DFT results

formula & space group & system & functional & remark & result \\
\hline
Bi2O3 & Cmc21 & - & r2SCAN & - & net magnetic moment 0.00 μB per atom \\
manganese vanadium oxide (Mn4VO5) & I4/m & start: r²SCAN+U & spin-polarised G0W0 from r2SCAN+U & - & margin from the conduction edge up to the lowest empty d level by G0W0 from r2SCAN+U 1.86 eV \\
magnesium vanadium oxide (Mg2VO3) & P-3m1 & (10-12) surface plane & r2SCAN+U & - & ionization potential 2.24 eV \\
Co2GaAl & P4/mmm & - & r2SCAN & - & bulk modulus 184 GPa \\
nickel manganese tungsten oxide (NiMn2WO6) & R3 & - & r2SCAN+U & - & bulk modulus 156 GPa \\
ordered Ta0.5Nb0.5C & R-3m & - & r2SCAN & - & shear modulus 224 GPa; Young's modulus 546 GPa \\
W7Cr & Im-3m & - & revTPSS & - & volume 15.2 Å³ per atom \\
Y2ZrSnO6 & C2 & - & r2SCAN & - & shear modulus 72 GPa; Young's modulus 184 GPa \\
Hf-Sn compound HfSn & P2_13 & - & PBEsol & - & net magnetic moment 0.00 μB per atom \\
V2Cr3Si & P2/m & - & r2SCAN & - & formation energy -0.08 eV per atom \\
Ni3NbO6 & C2 & - & r2SCAN+U & - & net magnetic moment 0.00 μB per atom \\
V2O3 & C2/c & double counting: following, kelvin: 600 & r2SCAN+DMFT at 600 K & - & magnetic ions' share of the states at the poorer edge of the gap by DMFT, taken as 0 if there is no gap or a wide band sets it 0.00 % \\
strontium magnesium oxide (SrMg2O3) & Pmmn & - & r2SCAN+rVV10 & - & net magnetic moment 0.00 μB per atom \\
niobium germanide (NbGe5) & P-1 & - & r2SCAN & - & volume 20.4 Å³ per atom \\
kalininite (ZnCr2S4) & - & (311) surface plane & r2SCAN & may be polar & surface energy 0.95 J/m² \\
ZnCoB2O5 & P-1 & - & r2SCAN+U & - & formation energy -2.15 eV per atom \\